Computed values

Crystal  Symmetry  System  Functional  Remark  Result
SiMe3(NEt2) adsorbed on amorphous Al2O3 with 7.2 OH per nm²  -  coverage 0.90 per nm², intact  r2SCAN+rVV10  one small patch, and a learned potential made the glass; the surface is metastable, as it has a lower form  shortest hydrogen bond (O-H···N, from the surface's H to the acceptor) 1.67 Å; largest change in Si-N bond length on adsorption 0.051 Å; largest change in C-N bond length on adsorption 0.025 Å; largest change in Si-C bond length on adsorption -0.016 Å
pristine W(110)  -  reaction Hf(MeCp)2Me(OMe) → C14H19HfO* + H* (by C-H scission; Hf(MeCp)2Me(OMe) = methoxo(methyl)bis(methylcyclopentadienyl)hafnium) at a full inhibitor layer of 3-hexyne (bound by hexyne → C6H9* + ½ H2; 3.4 per nm²), less one molecule per cell,, 1.48 nm² supercell  optB88-vdW//r2SCAN+rVV10  not checked against measurements  reaction energy (from the separated reactants to the adsorbed products) -0.79 eV
amorphous Si₂N₂O with surface coverages of 1.7 nm⁻² for NH₂, 3.4 nm⁻² for OH and 3.4 nm⁻² for NH  -  reaction O-H* + MoOCl4 → O-MoOCl3* + HCl, 1.18 nm² supercell  r2SCAN+rVV10  not checked against measurements; its edge-sharing tetrahedra may be unusually reactive; one patch of a glass that a learned potential made; the adsorbed by-product has given its proton to another atom; the slab has a lower form  reaction energy (from the separated reactants to the adsorbed products) -1.21 eV; desorption energy of the gaseous product 0.74 eV
bixbyite In2O3  Ia-3  Y on In's site, charge +1, spin 1/2, on the In site with 6 O at a mean 2.19 Å, about C2 symmetry, nucleus: O with 3 In at 2.15 to 2.26 Å, with the most spin, mean of 2 alike  HSE  -  isotropic ¹⁷O hyperfine coupling a -43.2 MHz; axial ¹⁷O hyperfine coupling b (A∥ = a + 2b) -73.3 MHz; quadrupole coupling eQVzz/h of ¹⁷O -7.50 MHz; field-gradient asymmetry η 0.02; net spin on the atom (in its Voronoi cell) 0.460 electrons; net s spin on the atom (in its PAW sphere) 0.009 electrons
hydroxylated monoclinic HfO₂(001), with 7.6 bridging OH per nm², after replacing 5.7 OH per nm² by F  -  reaction OH(surface) + HF(g) → F(surface) + H2O(g), 1.05 nm² surface cell  HSE06//r2SCAN+rVV10  not checked against measurements  mean reaction energy (from zero up to this coverage) -0.41 eV; mean reaction energy (from 3.8 per nm² up to this coverage) -0.30 eV
bare Ru(0001) surface  -  Cl atom (bonded to Ta, and to 2 Ru of the surface; one of 2 alike) of intact adsorbed TaCl5, adsorbed at an areal density of 0.99/nm²  PBEsol ΔSCF on r2SCAN+rVV10 geometries  its lab check passed, but had no case like this  core-level Cl 2p3/2 binding energy (from the Fermi level, calibrated to one measured line) 199.04 eV
splitting of Al(CH₃)Br₂* into co-products AlBr₂* and CH₃* on the (110) face of molybdenum  -  -  harmonic transition-state theory on optB88-vdW//rev-vdW-DF2  the same calculation in rev-vdW-DF2 missed its lab check on barriers; a lower path, on which other bonds change too, may exist; only an estimate, as no saddle converged; a reactant or product has no intact minimum  log10 of the backward rate constant in s⁻¹ (300 °C, per site at unit coverages) -9.1
amorphous SiO2 with 4.1 OH per nm²  -  O atom (in a molecule with no bond to the surface; bonded to C; accepting 2 H bonds from O) of intact adsorbed HCOOH, coverage 0.69 per nm²  PBEsol ΔSCF on r2SCAN+rVV10 geometries  not checked against measurements; one small patch, and a learned potential made the glass; the surface is metastable, as it has a lower form  core-level O 1s binding-energy shift (relative to O bonded to C in gaseous HCOOH) -0.13 eV
N(CH₃)₂ adlayer on Si-terminated C54-TiSi₂(111)  -  surface cell area 1.36 nm²  rev-vdW-DF2  not checked against measurements  mean formation energy per adsorbate (0.7 per nm², against CH4(g), NH3(g) and H2(g)) 0.96 eV; mean formation energy per adsorbate (2.2 per nm², against CH4(g), NH3(g) and H2(g)) 0.93 eV; mean formation energy per adsorbate (2.9 per nm², against CH4(g), NH3(g) and H2(g)) 1.00 eV; mean formation energy per adsorbate (3.7 per nm², against CH4(g), NH3(g) and H2(g)) 1.08 eV; mean formation energy per adsorbate (5.1 per nm², against CH4(g), NH3(g) and H2(g)) 1.32 eV
Al₃Ti (titanium trialuminide)  I4/mmm  Alᵢ, Al-Al dumbbell on the Al site, approximately along ⟨001⟩, D0_22 structure  RPBE + dilute-defect thermodynamics with r2SCAN vibrations  not checked against measurements  log10 of the equilibrium concentration per lattice site at 400 °C (stoichiometric crystal) -15.1; log10 of the equilibrium concentration per lattice site at 400 °C (0.2 at.% excess Al) -13.6; log10 of the equilibrium concentration per lattice site at 400 °C (0.2 at.% excess Ti) -16.7
amorphous AlF₃  -  reaction Al(hfac)* + 2 F* → Al vacancy + AlF2(hfac)(g) at a top Al atom (originally bonded to 5 F), 1.39 nm² surface cell  ωB97M-V//r2SCAN+rVV10  not checked against measurements; one site of one small amorphous model  desorption energy of the etch product 3.72 eV
B20 CoSi(001) / 4 atomic planes of rock-salt TiN(001) / B20 CoSi(001) junction  -  layers given from bottom to top, coincidence supercell of 1:2:1 surface cells, strain ≤ 2.4%, close-packed directions rotated by 23° then 23° from one crystal to the next  r2SCAN + Landauer transport  this method missed its lab check on sharp joins of pure metals; an idealized interface; sensitive to the cell, as the crystal has few channels  specific resistance of one spin channel alone (spin up) 1120 fΩ m²; specific resistance of one spin channel alone (spin down) 742 fΩ m²
perovskite SrZrO3  -  (111) film at -2% biaxial strain, space group P21/c, pseudocubic axes a ≤ b ≤ c  LDA  not checked against measurements  lattice constant a 4.010 Å; lattice constant b 4.035 Å; lattice constant c 4.035 Å; volume per formula unit 65.21 Å³; mean bond angle at the anions that join octahedra 153.3 degrees; largest deviation of a cell angle from 90° 1.7 degrees
Mg-Ta co-doped wurtzite GaN with 16.7% Mg and 8.33% Ta on the cation sites  -  zero stress, one Ga₃₆Mg₈Ta₄N₄₈ special quasirandom structure (SQS)  r2SCAN+rVV10  -  mean Bader charge of Ga 1.65 e; mean Bader charge of Mg 1.70 e; mean Bader charge of Ta 2.50 e; mean Bader charge of N -1.73 e
amorphous SiOC (9 at.% C, no H, modeled as Si₄₂C₁₀O₆₄)  -  reaction Si-C + H2O → Si-OH + H-C of one molecule with one Si-C bond, at one 1.98 Å bond picked for a low product, with the attacked Si bonded to 3 O and 1 C, and the leaving C to 4 Si at angles of 108°, 108° and 120° to the bond  r2SCAN on r2SCAN+rVV10 geometries  the same calculation in r2SCAN+rVV10 missed its lab check on reaction energies; the glass is a bond-switching model  reaction energy (from the free gas and the empty glass, negative if favourable) -1.92 eV
CHNCH adsorbed on IrAl(110) exposing both Al and Ir atoms  -  -  RPBE//rev-vdW-DF2  the same calculation in rev-vdW-DF2 missed its lab check  formation energy (against CH4(g), NH3(g) and H2(g)) 3.81 eV
phosphorus–lead neutral-atom pair in isolation  -  lowest-energy electronic solution found, classical scattering integral over the repulsive part of the pair potential, energy as E_CM  scalar-relativistic ωB97M-V  not checked against measurements  momentum-transfer cross section (at 100 eV) 4.35 Å²; momentum-transfer cross section (at 300 eV) 2.68 Å²; momentum-transfer cross section (at 1000 eV) 1.44 Å²; momentum-transfer cross section (at 3000 eV) 0.726 Å²
F_O in amorphous In-Ga oxide (In:Ga = 1:1)  -  O site originally coordinated by Ga (1.83 Å) and two In (2.09, 2.10 Å), E_F at the CBM, referenced to ½F₂ and ½O₂  DD-PBE0  a learned potential made the glass; not checked against measurements; one site in one model; the ion has left its site, so it's more like an interstitial near a neutral vacancy  formation energy (charge -1) 0.37 eV
gaseous PCl2(NEtMe)  -  name: dichloro(ethylmethylamino)phosphine  ωB97M-V//ωB97X-D3(BJ)  not checked against measurements  vertical ionization energy 9.24 eV; adiabatic electron affinity 0.76 eV; anion vertical detachment energy 3.07 eV
otherwise H-covered Si(110)  -  reaction SiH3* + H* → SiH2* + H2(g) (elimination from an adsorbed fragment; the group's H leaves with the other site's H) at two bonded surface atoms (Si-SiH3 and Si-H), 1.25 nm² cell  r2SCAN+rVV10  not checked against measurements  activation barrier 2.65 eV
rocksalt zirconium nitride  -  Mo_{Zr}  GGA-PBEsol  not checked against measurements  relaxation volume -4.0 Å³; slope of the formation energy with tensile biaxial strain in the (001) plane 108 meV/%; slope of the formation energy with tensile strain under uniaxial stress along [100] 45 meV/%
electron-induced heterolytic cleavage AlF₃(C₂H₄) → AlF₂(C₂H₄)⁺ + F⁻ in the gas phase  -  -  r2SCAN-D4//ωB97X-D3(BJ)  not checked against measurements  thermochemical threshold energy at 0 K 10.35 eV
Ir (iridium)  Fm3̄m  suspended (111)-oriented film, 1.11 nm in thickness,, slab of 5 atomic layers, ordered Cl adlayer (7.8 atoms/nm²) on the top surface, 300 K, transport along [101̄]  PBEsol + non-self-consistent spin-orbit coupling on rescaled r2SCAN geometries  not checked against measurements; the adsorbed atoms are so close that they probably repel and overlap  ballistic conductance per width 19.3 G₀/nm; ballistic conductance per cross-sectional area 1.35 ×10¹⁵ S/m²; ratio to the bulk's ballistic conductance per area 0.696; ratio to the bulk's conductivity (at the same constant relaxation time) 0.427; ratio to the clean film's ballistic conductance (along the same crystal direction) 0.761
a-InGaO (In:Ga = 3:1)  -  Ga atom (bonded to 4 O at 1.81 to 1.91 Å), defect-free, melt-quenched sample 1  r²SCAN  such values missed their lab check; a learned potential made the glass  quadrupole coupling C_Q of ⁷¹Ga -14.1 MHz; field-gradient asymmetry η 0.60
ZrF₄(s)  C2/c  etch reaction ZrF4(s) + 2 HCOOH(g) → ZrF2(HCOO)2(g) + 2 HF(g)  rev-vdW-DF2//r2SCAN+rVV10  only r2SCAN+rVV10 has a lab check's verdict  overall reaction energy per atom removed 2.42 eV
hexagonal lanthana  -  Hᵢ–Si_{La} center, lowest formation energy configuration for each q  HSE  not checked against measurements  transition level above valence band (0/-2) 4.76 eV; pressure coefficient of the transition level's height above the valence band (0/-2) 27 meV/GPa; pressure coefficient of the transition level's depth below the conduction band (0/-2) -22 meV/GPa
the aqueous cleavage of the Ge-H bond of Ge(GeH3)2F-H (a cluster model of germanium) by water  -  3 further explicit waters, in pure water, associative path  PBE0-D3(BJ)/SMD//B3LYP-D4  this method missed its lab check  Gibbs energy of the reactant complex relative to the separated reactants (25 °C) 21.8 kJ/mol; Gibbs energy of the intermediate relative to the separated reactants (adduct, 25 °C) 22.0 kJ/mol; Gibbs energy of the second transition state relative to the separated reactants (Ge-H breaks and 4 H transfers, 25 °C) 126.6 kJ/mol; Gibbs energy of the product complex relative to the separated reactants (25 °C) 4.6 kJ/mol
one Pt atom on free-standing pristine monolayer 1H-MoS2, at 4% biaxial tension  -  -  HSE06+rVV10 on r2SCAN+rVV10 geometries  not checked against measurements; assumes that the spin changes freely  barrier to pass through the sheet from where it lands 1.76 eV
trimethylchlorosilane (TMCS) on a bare (101̄0)-oriented GaN substrate  -  molecularly adsorbed at 1.01 per nm²  r2SCAN+rVV10  at best metastable, as a reacted form is lower in r2SCAN+rVV10  shortest bond from adsorbate Cl to surface Ga 2.52 Å; largest change in Si-Cl bond length on adsorption 0.074 Å; largest change in Si-C bond length on adsorption -0.012 Å
gas-phase reaction Mo(MeCp)(CO)(NO) + HOSiH2OSiH2OH → MoH(OSiH2OSiH2OH)(MeCp)(CO)(NO)  -  second reactant: a molecular model of a pair of neighbouring silanols; surface modeled: silica  ωB97X-D3(BJ)  -  reaction entropy at 298 K and 1 bar -213.1 J/(mol K); zero-point contribution to the reaction enthalpy 0.3 kJ/mol
a-InZnO (In:Zn = 1:1)  -  In atom (bonded to 6 O at 2.10 to 2.47 Å), defect-free, melt-quenched sample 4  r²SCAN  such values missed their lab check, which had only other elements; a learned potential made the glass  quadrupole coupling C_Q of ¹¹⁵In 178 MHz; field-gradient asymmetry η 0.36
surface-fluorinated β-Ga₂O₃(010), 11.6 F nm⁻²  -  reaction Ga* + 3 F* + 3 SiI4(g) → Ga vacancy + GaI3(g) + 3 SiFI3(g) at a top Ga atom (originally bonded to 3 F and 2 O), 1.37 nm² surface cell  rev-vdW-DF2//r2SCAN+rVV10  r2SCAN+rVV10 missed its lab check on which materials etch; the surface is metastable, as it has a lower form  overall reaction energy per atom removed 0.78 eV